DFT results

When Mg2ScWS3O3 (P1) is calculated with OFR2, the ΔH_f is -1.87 eV atom⁻¹. We ran rSCAN on Al3Cu2Ni (P-3m1) and found that its density of electronic states g(E) within roughly 0.2 eV on either side of the Fermi level is 0.181 states/eV per atom. When Ge3Si11 (R3m) is calculated with DFT-PBEsol, the mean atomic volume is 20.6 Å³/atom. Experiment gives CuGaO2 (phase not stated) an optical gap of 3.6 eV (direct absorption edge, at F and L points). When copper gallium oxide (I-42d) is calculated with DFT-HSE06 (remark: doubtful), the calculated electronic band gap is 0.41 eV. As measured, CaO (Fm-3m) has a formation enthalpy of -635.09 kJ/mol, or -3.2911 eV/atom. When calcium oxide (Cmcm) is calculated with PBEsol+D3(BJ), the ΔH_f is -3.21 eV atom⁻¹. When Pb2SiGe3 (Cm) (at 2 GPa) is calculated with DFT (LDA), the density of electronic states g(E) within roughly 0.2 eV on either side of the Fermi level is 0.051 states/eV per atom. We ran Hartree-Fock on AgZn2GaSe4 (I-42m) and found that its lowest zone-centre optic mode frequency (negative when imaginary) is 57.20 cm^-1. We ran HISS on AgFrF5 (C2/m) ((010) biaxial strain, ε = -1%) and found that its density of electronic states g(E) within roughly 0.2 eV on either side of the Fermi level is 0.058 states/eV per atom. When Al2TaTi5C4 (P-3m1) is calculated with optPBE-vdW, the density of electronic states g(E) within roughly 0.4 eV on either side of the Fermi level is 0.357 states/eV per atom. When Al3CuTa2 (R-3m) is calculated with EAM (force field) (remark: doubtful: it relaxed to a cell whose proportions differ from the given one's by over 8%), the lowest zone-centre optic mode frequency (negative when imaginary) is -45.78 cm^-1. We ran DFT-PBEsol on Ta4CuPtAl4 (Amm2) and found that its ΔH_f is -0.33 eV atom⁻¹. We ran revPBE0 on AgCdAsS4 (I-4) and found that its calculated electronic band gap is 3.26 eV.